With HSE06 hybrid DFT, we obtain for La3ScO6 [R-3] a calculated minimum vertical gap between the valence and conduction bands of 5.67 eV. With HSE06 hybrid DFT, we obtain for Cd2Sn2SbP3 [C2] a calculated minimum vertical gap between the valence and conduction bands of 0.80 eV. Calculations on Cu$_2$HgGeTe$_3$S [#8] with HSE06 hybrid DFT yield a calculated minimum vertical gap between the valence and conduction bands of 0.45 eV and a calculated band gap with SOC of 0.24 eV. With HSE06 hybrid DFT, we obtain for ordered Hg$_{0.5}$Cd$_{0.5}$Se [#115] a calculated minimum vertical gap between the valence and conduction bands of 0.64 eV. With HSE06 hybrid DFT, we obtain for Li$_3$GaGeO$_5$ [#33] a calculated minimum vertical gap between the valence and conduction bands of 5.29 eV. Calculations on Cd4TeSe3 [Pmm2] with HSE06 hybrid DFT yield a calculated minimum vertical gap between the valence and conduction bands of 1.24 eV and a calculated band gap with SOC of 1.10 eV. With HSEsol, we obtain for Bi2NiO6 [P42/mnm] a calculated minimum vertical gap between the valence and conduction bands of 0.77 eV, a calculated density of 8.73 g/cm³ and an E$_{compound}$ − E$_{competing}$ phases of 45 meV/atom. With HSE06 hybrid DFT, we obtain for Mg$_3$BeTe$_4$ [#215] a calculated minimum vertical gap between the valence and conduction bands of 3.24 eV and a calculated band gap with SOC of 2.95 eV.